DFT-HSE06 gives CoAlCu (space group I4mm) a bulk modulus of 162 GPa.